Calculated properties

Q: What does r²SCAN+U give for CsNiFeF6 in Imma?
A: The largest atomic moment is 4.07 μB, the magnetisation is 0.25 T and the lead of parallel spins over the best other order is -43 meV per magnetic atom.

Q: What does r²SCAN+rVV10 give for Y$_{3}$As$_{2}$S(103) in Immm?
A: The surface energy is 0.88 J/m².

Task: estimate the DFT-r2SCAN result for Pt7CdSb2 in I4/mmm.
Answer: net moment 0.00 μB per atom

Task: estimate the DFT-r2SCAN result for Zn2TeO5 in C2/c.
Answer: volume 11.2 Å³ per atom

Task: estimate the DFT-r2SCAN result for ScInS$_{3}$ in Fddd.
Answer: energy of formation -1.42 eV per atom

Q: What does r²SCAN+rVV10 give for In$_{2}$AlAs$_{3}$ in Imm2?
A: The shear modulus is 33 GPa and the Young's modulus is 85 GPa.

Task: estimate the DFT-HSE06 result for BeSiAsP in I2$_{1}$2$_{1}$2$_{1}$.
Answer: calculated band gap 1.52 eV

Task: estimate the DFT-r2SCAN result for YRh$_{3}$(11$\bar{2}$4) in P6$_{3}$/mmc.
Answer: surface energy 1.98 J/m²